cubic GeTe [Fm-3m], (100) surface, 12.0 Å film by SevenNet-l3i5 (machine-learned potential) (remark: doubtful: the cells may differ in a second way, such as a distortion that only some of them made, so their differences needn't come from the stated change) => γ$_{surf}$ 0.14 J m⁻²
LaOH [No. 129], Cl replacing O, 1-in-8 replacement by LDA (remark: doubtful: it includes the strain energy of another functional's geometry) => substitution energy 3.68 eV
ordered Si$_{0.5}$Ge$_{0.4}$Sn$_{0.1}$ [No. 44], neutral Si on the Sn site, 50-atom cell, μ$_i$ = μ$_i$(pure element) by PBE => E$_f$ -0.37 eV
Sn$_8$PtPd [No. 21] by PBE (remark: doubtful: it includes the strain energy of another functional's geometry) => mixing enthalpy with respect to Ccce PtSn$_4$ and Ccce PdSn$_4$ 1.01 meV/atom